{"compound": "CuTmO2", "space_group": "R-3m, No. 166", "method": "r2SCAN", "volume [Å³ per atom]": 14.6}
{"compound": "Ra2TiSnO6", "space_group": "Fm-3m", "method": "G₀W₀@r2SCAN (with r2SCAN's spin-orbit coupling added)", "calculated least direct gap by G0W0 with spin-orbit coupling [eV]": 4.68, "calculated excess of the least direct gap over the band gap by G0W0 with spin-orbit coupling [eV]": 0.14}
{"compound": "Ti10O13N3", "space_group": "Cmcm", "method": "r2SCAN", "formation energy [eV per atom]": -2.93}
{"compound": "CmScRh2", "space_group": "P4/mmm", "method": "r2SCAN", "calculated band gap [eV]": 0.00}
{"compound": "Sr4Ca2Cd3Sb6", "space_group": "Pm", "method": "r2SCAN+rVV10", "density [g/cm³]": 5.28, "energy above competing phases [meV/atom]": 39, "cohesive energy [eV/atom]": 3.17}
{"compound": "In3S4", "space_group": "Cmmm, No. 65", "method": "anisotropic Eliashberg theory in r2SCAN", "superconducting temperature by anisotropic Eliashberg theory in r2SCAN [K]": 0.2}
{"compound": "NbTe2", "space_group": "P63/mmc", "method": "r2SCAN+D4", "remark": "the magnetic order is undecided", "largest atomic moment [μB]": 0.63, "magnetisation [T]": 0.00, "size of the spin polarisation at Fermi level [%]": 0.00, "lead of parallel spins over the best other order [meV per magnetic atom]": -1}
{"compound": "Cs2Sb", "space_group": "R-3m", "system": "temperature: 300", "method": "Boltzmann equation in PET-MAD, on a structure that the potential relaxed and DFT didn't", "mean lattice thermal conductivity at 300 K by the Boltzmann equation in a learned potential [W/(m K)]": 0.43, "lattice thermal conductivity in its best direction at 300 K by the Boltzmann equation in a learned potential [W/(m K)]": 0.45, "lattice thermal conductivity in its worst direction at 300 K by the Boltzmann equation in a learned potential [W/(m K)]": 0.42, "ratio of the best direction's lattice thermal conductivity to the worst's at 300 K by the Boltzmann equation in a learned potential": 1.06, "mean lattice thermal conductivity with one isotope of each element at 300 K by the Boltzmann equation in a learned potential [W/(m K)]": 0.43, "mean width of the phonons, as a share of their frequency, at 300 K by the Boltzmann equation in a learned potential [%]": 5.30}
{"compound": "Mo3Hf2Si", "space_group": "P6_3/mmc, No. 194", "method": "r2SCAN", "magnetic moment [μB per atom]": 0.00}
{"compound": "Pt3Cu2O8", "space_group": "C2/m, No. 12", "method": "r2SCAN+U", "calculated band gap [eV]": 0.27}
{"compound": "Sn3Co4YSb9", "space_group": "R3, No. 146", "system": "temperature: 300", "method": "r2SCAN+rVV10", "lattice thermal conductivity along c at 300 K by the Boltzmann equation in r2SCAN [W/(m K)]": 0.81}
{"compound": "GePoO4(100) surface", "space_group": "I4_1/a, No. 88", "method": "r2SCAN", "surface energy [J/m²]": 0.79}